rhombohedral HfTi2CrN4 [R3m], under an applied pressure of 2 GPa | r2SCAN | magnetic moment per atom 0.29 μB per atom